First-principles data

| formula | symmetry | method | result |
|---|---|---|---|
| Fr3CsPt2H4 | Amm2 | HISS | theoretical band-gap energy 2.26 eV |
| BaSb | P-62m, hexagonal | M05-2X | theoretical smallest direct gap 3.466 eV |